Relaxed structures from a DFT study of SiH3CH3 adsorbed on Si-terminated tetragonal MoSi2(112) precovered with 6.5 CH3 per nm²

They can include metastable forms and reference structures, such as a clean host or a free molecule. Learned potentials proposed many of the starting structures, and made any amorphous part.

A slab (C9H30Mo24Si61), relaxed in rev-vdW-DF2 with the first 48 atoms held:
124
Lattice="12.8556 0 0 -3.222 9.6417 0 0 0 27.5" pbc="T T F"
Si 3.178 3.18 6
Si 9.606 3.18 6
Si -0.039 6.394 6
Si 6.389 6.394 6
Si 3.172 9.608 6
Si 9.6 9.608 6
Si 5.609 2.397 6.673
Si 12.036 2.397 6.673
Si 2.392 5.611 6.673
Si 8.82 5.611 6.673
Si -0.825 8.825 6.673
Si 5.603 8.825 6.673
Mo 1.581 1.583 7.321
Mo 8.009 1.583 7.321
Mo 4.793 4.797 7.321
Mo 11.22 4.797 7.321
Mo 1.576 8.011 7.321
Mo 8.004 8.011 7.321
Si 3.982 0.769 7.968
Si 10.41 0.769 7.968
Si 0.765 3.983 7.968
Si 7.193 3.983 7.968
Si 3.977 7.197 7.968
Si 10.404 7.197 7.968
Si 3.196 3.199 8.641
Si 9.624 3.199 8.641
Si -0.02 6.413 8.641
Si 6.407 6.413 8.641
Si 3.191 9.627 8.641
Si 9.619 9.627 8.641
Mo 5.597 2.385 9.289
Mo 12.024 2.385 9.289
Mo 2.38 5.599 9.289
Mo 8.808 5.599 9.289
Mo -0.836 8.813 9.289
Mo 5.591 8.813 9.289
Si 1.57 1.571 9.937
Si 7.997 1.571 9.937
Si 4.781 4.785 9.937
Si 11.209 4.785 9.937
Si 1.564 7.999 9.937
Si 7.992 7.999 9.937
Si 4 0.787 10.609
Si 10.428 0.787 10.609
Si 0.784 4.001 10.609
Si 7.212 4.001 10.609
Si 3.995 7.215 10.609
Si 10.423 7.215 10.609
Mo 3.189 3.193 11.218
Mo 9.626 3.2 11.235
Mo -0.015 6.415 11.236
Mo 6.4 6.407 11.225
Mo 3.19 9.63 11.235
Mo 9.633 9.64 11.244
Si -0.801 2.395 11.876
Si 5.583 2.42 11.897
Si 2.413 5.587 11.896
Si 8.795 5.649 11.865
Si -0.824 8.842 11.879
Si 5.635 8.806 11.867
Si 1.631 1.634 12.728
Si 4.823 4.83 12.722
Si 7.992 1.576 12.757
Si 11.201 4.784 12.752
Si 1.568 7.992 12.776
Si 7.881 7.889 13.047
Mo 4.02 0.801 13.127
Mo 10.435 0.795 13.114
Mo 0.789 4.023 13.132
Mo 7.233 4.021 13.123
Mo 4.016 7.235 13.124
Mo 10.433 7.219 13.115
Si 9.582 3.158 13.798
Si -0.046 6.355 13.804
Si 3.137 9.606 13.801
Si 9.59 9.592 13.796
Si 6.257 6.264 14.268
Si 2.985 2.986 14.395
Si 5.55 2.531 14.477
Si 11.965 2.537 14.491
Si 2.539 5.543 14.475
Si 8.914 5.603 14.455
Si -0.669 8.74 14.49
Si 5.571 8.934 14.455
H 1.71 1.696 16.079
H 5.086 5.11 16.074
C 5.873 5.878 16.116
C 2.474 2.481 16.179
C 9.218 5.619 16.341
C 2.308 5.898 16.35
C 5.612 9.236 16.341
C 5.893 2.306 16.355
C 11.796 2.587 16.394
C -0.597 8.584 16.395
H 8.777 0.684 16.496
H 6.986 2.285 16.494
H 10.308 5.591 16.497
H 2.306 6.991 16.484
H 5.468 1.365 16.732
H 10.886 2.063 16.722
H 2.035 3.316 16.741
H -1.111 3.639 16.721
H 1.356 5.491 16.722
H 6.726 5.457 16.662
H 5.478 6.736 16.674
H -1.107 7.672 16.736
H 0.46 8.544 16.707
H 3.315 2.07 16.754
H 8.842 6.556 16.777
H 6.564 8.886 16.768
H -0.19 2.125 16.878
H 5.497 3.143 16.948
H 8.761 4.764 16.861
H 4.775 8.759 16.873
H -1.059 9.454 16.881
H 3.132 5.489 16.951
H 9.096 9.075 17.269
Si 9.223 8.951 18.756
H 1.437 0.962 19.043
H 9.995 7.706 19.049
H -0.147 1.721 19.326
H 7.849 8.795 19.322
C 0.445 0.809 19.492
H 0.579 0.682 20.575

A slab (C9H30Mo24Si61), relaxed in rev-vdW-DF2 with the first 48 atoms held:
124
Lattice="12.8556 0 0 -3.222 9.6417 0 0 0 27.5" pbc="T T F"
Si 3.178 3.18 6
Si 9.606 3.18 6
Si -0.039 6.394 6
Si 6.389 6.394 6
Si 3.172 9.608 6
Si 9.6 9.608 6
Si 5.609 2.397 6.673
Si 12.036 2.397 6.673
Si 2.392 5.611 6.673
Si 8.82 5.611 6.673
Si -0.825 8.825 6.673
Si 5.603 8.825 6.673
Mo 1.581 1.583 7.321
Mo 8.009 1.583 7.321
Mo 4.793 4.797 7.321
Mo 11.22 4.797 7.321
Mo 1.576 8.011 7.321
Mo 8.004 8.011 7.321
Si 3.982 0.769 7.968
Si 10.41 0.769 7.968
Si 0.765 3.983 7.968
Si 7.193 3.983 7.968
Si 3.977 7.197 7.968
Si 10.404 7.197 7.968
Si 3.196 3.199 8.641
Si 9.624 3.199 8.641
Si -0.02 6.413 8.641
Si 6.407 6.413 8.641
Si 3.191 9.627 8.641
Si 9.619 9.627 8.641
Mo 5.597 2.385 9.289
Mo 12.024 2.385 9.289
Mo 2.38 5.599 9.289
Mo 8.808 5.599 9.289
Mo -0.836 8.813 9.289
Mo 5.591 8.813 9.289
Si 1.57 1.571 9.937
Si 7.997 1.571 9.937
Si 4.781 4.785 9.937
Si 11.209 4.785 9.937
Si 1.564 7.999 9.937
Si 7.992 7.999 9.937
Si 4 0.787 10.609
Si 10.428 0.787 10.609
Si 0.784 4.001 10.609
Si 7.212 4.001 10.609
Si 3.995 7.215 10.609
Si 10.423 7.215 10.609
Mo 9.613 3.193 11.25
Mo 3.182 9.632 11.248
Mo 3.194 3.204 11.264
Mo -0.015 6.397 11.259
Mo 6.425 6.403 11.302
Mo 9.606 9.626 11.283
Si 5.617 2.407 11.872
Si 2.399 5.607 11.872
Si -0.82 8.844 11.866
Si 5.605 8.83 11.882
Si 12.031 2.369 12.019
Si 8.812 5.606 11.972
Si -1.564 4.757 12.56
Si 1.6 1.603 12.683
Si 7.979 1.575 12.695
Si 4.775 4.796 12.728
Si 1.571 8.022 12.703
Si 8.048 8.018 12.749
Mo 4.005 0.788 13.121
Mo -2.367 7.203 13.115
Mo 3.97 7.234 13.095
Mo 10.38 0.791 13.172
Mo 7.199 3.958 13.17
Mo 0.859 4.053 13.165
Si 9.58 3.12 13.819
Si 3.22 3.151 13.83
Si 0.014 6.4 13.806
Si 6.249 6.562 13.825
Si -3.101 9.505 13.845
Si 3.144 9.584 13.818
Si 5.676 2.316 14.482
Si 2.5 5.688 14.495
Si -0.57 8.704 14.499
Si 5.471 8.991 14.535
Si 9.981 5.325 14.628
H -0.383 3.684 14.78
Si 11.717 1.324 15.232
H 7.274 4.471 15.217
C 6.875 5.536 15.307
H 0.974 2.652 15.548
C -0.099 2.896 15.541
H 7.663 6.097 15.831
H 5.998 5.439 15.968
C 5.681 2.305 16.394
C 2.463 5.67 16.403
C -0.572 8.73 16.407
C 5.288 8.872 16.438
H -0.336 3.393 16.497
C 10.17 5.226 16.529
H 4.334 8.385 16.689
H 2.251 0.052 16.761
H 5.013 1.518 16.776
H 6.703 2.118 16.762
H 5.342 3.273 16.795
H 1.716 4.974 16.809
H -1.611 5.259 16.773
H 3.457 5.393 16.79
H 2.234 6.687 16.762
H -1.178 7.917 16.833
H 0.465 8.641 16.772
H 8.533 0.233 16.893
H 6.105 8.283 16.883
H 8.176 9.1 16.886
C 11.629 0.53 16.954
H 9.737 4.311 16.96
H 9.704 6.107 16.999
H 12.596 0.646 17.47
H 10.859 1.008 17.581
H 2.201 2.36 17.627
C 2.425 2.627 18.67
H 3.211 3.396 18.656
H 0.279 4.398 18.818
H 2.83 1.735 19.17
Si 0.895 3.255 19.56
H -0.133 2.178 19.675
H 1.24 3.726 20.934

A slab (C9H30Mo24Si61), relaxed in rev-vdW-DF2 with the first 48 atoms held:
124
Lattice="12.8556 0 0 -3.222 9.6417 0 0 0 27.5" pbc="T T F"
Si 3.178 3.18 6
Si 9.606 3.18 6
Si -0.039 6.394 6
Si 6.389 6.394 6
Si 3.172 9.608 6
Si 9.6 9.608 6
Si 5.609 2.397 6.673
Si 12.036 2.397 6.673
Si 2.392 5.611 6.673
Si 8.82 5.611 6.673
Si -0.825 8.825 6.673
Si 5.603 8.825 6.673
Mo 1.581 1.583 7.321
Mo 8.009 1.583 7.321
Mo 4.793 4.797 7.321
Mo 11.22 4.797 7.321
Mo 1.576 8.011 7.321
Mo 8.004 8.011 7.321
Si 3.982 0.769 7.968
Si 10.41 0.769 7.968
Si 0.765 3.983 7.968
Si 7.193 3.983 7.968
Si 3.977 7.197 7.968
Si 10.404 7.197 7.968
Si 3.196 3.199 8.641
Si 9.624 3.199 8.641
Si -0.02 6.413 8.641
Si 6.407 6.413 8.641
Si 3.191 9.627 8.641
Si 9.619 9.627 8.641
Mo 5.597 2.385 9.289
Mo 12.024 2.385 9.289
Mo 2.38 5.599 9.289
Mo 8.808 5.599 9.289
Mo -0.836 8.813 9.289
Mo 5.591 8.813 9.289
Si 1.57 1.571 9.937
Si 7.997 1.571 9.937
Si 4.781 4.785 9.937
Si 11.209 4.785 9.937
Si 1.564 7.999 9.937
Si 7.992 7.999 9.937
Si 4 0.787 10.609
Si 10.428 0.787 10.609
Si 0.784 4.001 10.609
Si 7.212 4.001 10.609
Si 3.995 7.215 10.609
Si 10.423 7.215 10.609
Mo 3.19 3.192 11.217
Mo 9.626 3.2 11.238
Mo -0.015 6.416 11.238
Mo 6.399 6.406 11.223
Mo 3.189 9.63 11.238
Mo 9.632 9.639 11.24
Si -0.8 2.396 11.876
Si 5.583 2.419 11.899
Si 2.412 5.586 11.899
Si 8.795 5.648 11.866
Si -0.823 8.843 11.879
Si 5.632 8.807 11.865
Si 1.633 1.634 12.734
Si 4.826 4.832 12.71
Si 7.994 1.578 12.761
Si 11.202 4.785 12.752
Si 1.57 7.993 12.777
Si 7.881 7.888 13.036
Mo 4.02 0.801 13.133
Mo 10.437 0.794 13.111
Mo 0.788 4.021 13.133
Mo 7.233 4.023 13.124
Mo 4.018 7.233 13.125
Mo 10.431 7.221 13.112
Si 9.587 3.159 13.803
Si -0.048 6.357 13.804
Si 3.142 9.601 13.806
Si 9.589 9.592 13.783
Si 6.253 6.256 14.273
Si 2.979 2.986 14.416
Si 5.603 8.903 14.448
Si 5.546 2.537 14.477
Si 11.977 2.516 14.495
Si 2.552 5.532 14.476
Si 8.907 5.614 14.458
Si -0.69 8.749 14.494
H 5.08 5.09 16.071
C 5.862 5.863 16.117
H 1.854 1.595 16.151
C 2.473 2.5 16.205
C 5.905 2.298 16.348
C 9.224 5.651 16.343
C 2.281 5.905 16.34
C 5.674 9.206 16.334
C 11.832 2.504 16.402
H 2.177 6.997 16.439
C -0.714 8.634 16.409
H 8.827 0.652 16.496
H 6.994 2.178 16.463
H 10.315 5.598 16.487
H 5.406 1.401 16.743
H 10.862 2.09 16.713
H 1.886 3.291 16.69
H 1.366 5.426 16.72
H 6.715 5.449 16.667
H 5.458 6.715 16.676
H -0.654 7.58 16.72
H 6.636 8.864 16.746
H 3.344 2.277 16.837
H -0.93 3.532 16.789
H 8.874 6.603 16.773
H -1.652 9.051 16.807
H 0.128 9.187 16.849
H -0.224 1.898 16.851
H 5.6 3.17 16.944
H 8.753 4.814 16.88
H 4.853 8.716 16.875
H 3.134 5.589 16.959
H 2.663 9.025 17.896
H 1.602 8.033 18.923
C 2.419 8.769 18.938
H 4.434 6.861 19.129
H 5.275 0.038 19.433
Si 3.925 8.081 19.826
H 5.025 9.09 19.859
H 3.58 7.71 21.23

A slab (C9H30Mo24Si61), relaxed in rev-vdW-DF2 with the first 48 atoms held:
124
Lattice="12.8556 0 0 -3.222 9.6417 0 0 0 27.5" pbc="T T F"
Si 3.178 3.18 6
Si 9.606 3.18 6
Si -0.039 6.394 6
Si 6.389 6.394 6
Si 3.172 9.608 6
Si 9.6 9.608 6
Si 5.609 2.397 6.673
Si 12.036 2.397 6.673
Si 2.392 5.611 6.673
Si 8.82 5.611 6.673
Si -0.825 8.825 6.673
Si 5.603 8.825 6.673
Mo 1.581 1.583 7.321
Mo 8.009 1.583 7.321
Mo 4.793 4.797 7.321
Mo 11.22 4.797 7.321
Mo 1.576 8.011 7.321
Mo 8.004 8.011 7.321
Si 3.982 0.769 7.968
Si 10.41 0.769 7.968
Si 0.765 3.983 7.968
Si 7.193 3.983 7.968
Si 3.977 7.197 7.968
Si 10.404 7.197 7.968
Si 3.196 3.199 8.641
Si 9.624 3.199 8.641
Si -0.02 6.413 8.641
Si 6.407 6.413 8.641
Si 3.191 9.627 8.641
Si 9.619 9.627 8.641
Mo 5.597 2.385 9.289
Mo 12.024 2.385 9.289
Mo 2.38 5.599 9.289
Mo 8.808 5.599 9.289
Mo -0.836 8.813 9.289
Mo 5.591 8.813 9.289
Si 1.57 1.571 9.937
Si 7.997 1.571 9.937
Si 4.781 4.785 9.937
Si 11.209 4.785 9.937
Si 1.564 7.999 9.937
Si 7.992 7.999 9.937
Si 4 0.787 10.609
Si 10.428 0.787 10.609
Si 0.784 4.001 10.609
Si 7.212 4.001 10.609
Si 3.995 7.215 10.609
Si 10.423 7.215 10.609
Mo 3.188 9.634 11.244
Mo 9.606 9.618 11.206
Mo 3.204 3.206 11.255
Mo 9.627 3.199 11.268
Mo -0.025 6.405 11.261
Mo 6.424 6.412 11.296
Si 5.616 2.407 11.873
Si 12.037 2.365 11.905
Si 2.403 5.608 11.876
Si 5.615 8.839 11.882
Si -0.858 8.854 11.878
Si 8.814 5.61 12.011
Si -1.558 4.756 12.535
Si 7.996 1.577 12.726
Si 4.757 4.792 12.749
Si 1.553 8.018 12.727
Si 8.083 8.075 12.702
Si 1.558 1.534 12.765
Mo 3.996 0.794 13.113
Mo 0.817 3.991 13.12
Mo -2.349 7.233 13.135
Mo 3.972 7.24 13.105
Mo 10.422 0.815 13.157
Mo 7.182 3.955 13.162
Si 3.163 3.147 13.829
Si 0 6.361 13.832
Si 6.253 6.539 13.801
Si 3.128 9.599 13.812
Si 9.591 3.164 13.869
Si -0.435 2.075 14.448
Si 9.41 9.249 14.425
Si 5.624 2.357 14.483
Si 2.42 5.7 14.497
Si -0.719 8.847 14.479
Si 5.455 9.034 14.521
Si 10.338 5.35 14.725
H 7.386 4.447 15.128
C 7.016 5.533 15.224
H 7.889 6.073 15.619
H 6.231 5.473 15.995
C -0.247 2.399 16.33
H 8.647 7.832 16.34
C 8.954 8.885 16.258
C 5.595 2.336 16.391
C 2.462 5.635 16.404
C -0.438 8.784 16.37
C 5.346 8.987 16.432
H -0.134 3.477 16.501
H 0.643 8.645 16.538
C 10.672 5.237 16.602
H 8.128 9.514 16.609
H 0.675 1.905 16.677
H 3.486 5.402 16.739
H 2.502 0.108 16.821
H 8.687 0.363 16.84
H 4.835 1.626 16.751
H 6.58 2.027 16.776
H 5.361 3.333 16.796
H 1.775 4.881 16.815
H -1.149 5.535 16.83
H 2.195 6.626 16.807
H 4.376 8.579 16.753
H 11.763 2.023 16.925
H -0.989 7.977 16.875
H 6.146 8.36 16.854
H 9.812 9.034 16.929
H 10.486 4.238 17.016
H 10.005 5.96 17.1
H 8.101 3.779 17.734
H 5.634 5.487 18.391
H 7.71 6.72 18.497
C 7.929 3.963 18.805
Si 6.968 5.554 19.067
H 7.379 3.102 19.211
H 8.908 4.013 19.303
H 6.74 5.804 20.52

A slab (C9H30Mo24Si61), relaxed in rev-vdW-DF2 with the first 48 atoms held:
124
Lattice="12.8556 0 0 -3.222 9.6417 0 0 0 27.5" pbc="T T F"
Si 3.178 3.18 6
Si 9.606 3.18 6
Si -0.039 6.394 6
Si 6.389 6.394 6
Si 3.172 9.608 6
Si 9.6 9.608 6
Si 5.609 2.397 6.673
Si 12.036 2.397 6.673
Si 2.392 5.611 6.673
Si 8.82 5.611 6.673
Si -0.825 8.825 6.673
Si 5.603 8.825 6.673
Mo 1.581 1.583 7.321
Mo 8.009 1.583 7.321
Mo 4.793 4.797 7.321
Mo 11.22 4.797 7.321
Mo 1.576 8.011 7.321
Mo 8.004 8.011 7.321
Si 3.982 0.769 7.968
Si 10.41 0.769 7.968
Si 0.765 3.983 7.968
Si 7.193 3.983 7.968
Si 3.977 7.197 7.968
Si 10.404 7.197 7.968
Si 3.196 3.199 8.641
Si 9.624 3.199 8.641
Si -0.02 6.413 8.641
Si 6.407 6.413 8.641
Si 3.191 9.627 8.641
Si 9.619 9.627 8.641
Mo 5.597 2.385 9.289
Mo 12.024 2.385 9.289
Mo 2.38 5.599 9.289
Mo 8.808 5.599 9.289
Mo -0.836 8.813 9.289
Mo 5.591 8.813 9.289
Si 1.57 1.571 9.937
Si 7.997 1.571 9.937
Si 4.781 4.785 9.937
Si 11.209 4.785 9.937
Si 1.564 7.999 9.937
Si 7.992 7.999 9.937
Si 4 0.787 10.609
Si 10.428 0.787 10.609
Si 0.784 4.001 10.609
Si 7.212 4.001 10.609
Si 3.995 7.215 10.609
Si 10.423 7.215 10.609
Mo 3.206 3.213 11.24
Mo 9.632 3.195 11.225
Mo -0.017 6.413 11.239
Mo 3.185 9.637 11.231
Mo 9.611 9.617 11.224
Mo 6.421 6.424 11.311
Si -0.793 2.376 11.864
Si 5.604 2.413 11.87
Si 2.405 5.611 11.872
Si 8.813 5.636 11.89
Si 5.63 8.813 11.884
Si -0.848 8.852 11.866
Si 7.987 1.573 12.731
Si 1.554 7.996 12.748
Si 4.791 4.802 12.751
Si 11.211 4.769 12.756
Si 8.045 8.041 12.753
Si 1.463 1.463 12.981
Mo 3.997 0.799 13.116
Mo 10.441 0.814 13.124
Mo 0.792 4.003 13.114
Mo 7.234 4 13.117
Mo -2.392 7.225 13.123
Mo 3.994 7.248 13.112
Si 9.605 3.115 13.793
Si 3.138 3.163 13.795
Si -0.039 6.363 13.817
Si 3.092 9.626 13.795
Si 6.247 6.266 14.049
Si 9.459 9.441 14.282
Si -0.726 2.384 14.454
Si 5.616 2.467 14.485
Si 9.166 5.41 14.483
Si 2.365 5.72 14.482
Si -0.759 8.837 14.457
Si 5.407 9.143 14.47
C 6.331 6.342 15.98
C 9.17 9.136 16.166
C -0.687 2.675 16.341
H 7.049 7.093 16.336
C -0.454 8.82 16.343
C 5.569 2.457 16.394
C 9.397 5.292 16.384
H 6.63 5.36 16.369
C 2.37 5.678 16.39
H 5.336 6.608 16.364
H 9.357 8.08 16.398
C 5.279 9.409 16.363
H 8.14 9.397 16.439
H 8.38 0.852 16.525
H -0.831 3.753 16.514
H 0.615 8.594 16.487
H 10.482 5.285 16.581
H 0.307 2.407 16.733
H 5.162 3.418 16.749
H 0.213 0.098 16.786
H 2.576 0.174 16.773
H 4.94 1.643 16.782
H 6.588 2.352 16.8
H 8.954 4.371 16.791
H 1.585 5.018 16.787
H 3.348 5.327 16.756
H 2.21 6.697 16.777
H 4.412 8.885 16.79
H 11.399 2.115 16.89
H 8.969 6.15 16.918
H -1.056 8.07 16.876
H 6.181 9.088 16.902
H 2.244 8.895 18.199
H 4.592 7.031 18.89
H 6.618 0.209 19.157
C 2.672 9.025 19.204
Si 3.489 7.445 19.809
H 2.497 6.331 19.879
H 1.856 9.324 19.878
H 4.067 7.648 21.17

A slab (C8H24Mo24Si60), relaxed in rev-vdW-DF2 with the first 48 atoms held:
116
Lattice="12.8556 0 0 -3.222 9.6417 0 0 0 27.5" pbc="T T F"
Si 3.178 3.18 6
Si 9.606 3.18 6
Si -0.039 6.394 6
Si 6.389 6.394 6
Si 3.172 9.608 6
Si 9.6 9.608 6
Si 5.609 2.397 6.673
Si 12.036 2.397 6.673
Si 2.392 5.611 6.673
Si 8.82 5.611 6.673
Si -0.825 8.825 6.673
Si 5.603 8.825 6.673
Mo 1.581 1.583 7.321
Mo 8.009 1.583 7.321
Mo 4.793 4.797 7.321
Mo 11.22 4.797 7.321
Mo 1.576 8.011 7.321
Mo 8.004 8.011 7.321
Si 3.982 0.769 7.968
Si 10.41 0.769 7.968
Si 0.765 3.983 7.968
Si 7.193 3.983 7.968
Si 3.977 7.197 7.968
Si 10.404 7.197 7.968
Si 3.196 3.199 8.641
Si 9.624 3.199 8.641
Si -0.02 6.413 8.641
Si 6.407 6.413 8.641
Si 3.191 9.627 8.641
Si 9.619 9.627 8.641
Mo 5.597 2.385 9.289
Mo 12.024 2.385 9.289
Mo 2.38 5.599 9.289
Mo 8.808 5.599 9.289
Mo -0.836 8.813 9.289
Mo 5.591 8.813 9.289
Si 1.57 1.571 9.937
Si 7.997 1.571 9.937
Si 4.781 4.785 9.937
Si 11.209 4.785 9.937
Si 1.564 7.999 9.937
Si 7.992 7.999 9.937
Si 4 0.787 10.609
Si 10.428 0.787 10.609
Si 0.784 4.001 10.609
Si 7.212 4.001 10.609
Si 3.995 7.215 10.609
Si 10.423 7.215 10.609
Mo 3.183 9.632 11.248
Mo 3.194 3.204 11.262
Mo 9.613 3.193 11.25
Mo -0.015 6.398 11.26
Mo 6.425 6.403 11.302
Mo 9.606 9.626 11.283
Si 5.618 2.407 11.872
Si 2.397 5.608 11.873
Si -0.82 8.844 11.866
Si 5.605 8.829 11.883
Si 12.031 2.369 12.02
Si 8.812 5.606 11.971
Si -1.562 4.757 12.561
Si 1.6 1.603 12.683
Si 7.98 1.574 12.694
Si 4.776 4.795 12.726
Si 1.572 8.022 12.705
Si 8.048 8.017 12.748
Mo 4.006 0.789 13.119
Mo -2.368 7.204 13.114
Mo 3.97 7.232 13.096
Mo 10.381 0.791 13.173
Mo 7.199 3.958 13.17
Mo 0.859 4.052 13.164
Si 3.221 3.149 13.827
Si 9.582 3.119 13.819
Si 0.017 6.399 13.809
Si 6.25 6.561 13.825
Si -3.102 9.504 13.845
Si 3.144 9.582 13.818
Si 5.678 2.313 14.482
Si 2.525 5.657 14.499
Si -0.571 8.705 14.495
Si 5.473 8.989 14.535
Si 9.977 5.325 14.624
H -0.355 3.69 14.799
Si 11.718 1.327 15.233
H 7.275 4.468 15.216
C 6.875 5.533 15.306
H 0.979 2.638 15.581
C -0.092 2.891 15.555
H 7.662 6.094 15.831
H 5.998 5.435 15.967
C 5.67 2.304 16.393
C 2.49 5.615 16.409
C -0.577 8.759 16.403
C 5.29 8.868 16.438
H -0.341 3.38 16.512
C 10.168 5.236 16.525
H 2.301 0.108 16.739
H 4.342 8.368 16.688
H 5.015 1.504 16.768
H 6.692 2.137 16.772
H 5.308 3.264 16.791
H 1.835 4.826 16.808
H -1.612 5.272 16.763
H 3.511 5.457 16.794
H 2.142 6.592 16.78
H -1.227 7.987 16.839
H 0.453 8.617 16.773
H 8.52 0.229 16.892
H 6.115 8.291 16.883
H 8.193 9.11 16.905
C 11.622 0.545 16.962
H 9.737 4.322 16.962
H 9.702 6.118 16.992
H 12.58 0.689 17.487
H 10.831 1.014 17.569
